Crystal  Symmetry  Method  net spin moment [μB per atom]
Ni6CuAu  P2/m  GGA-PBEsol  0.39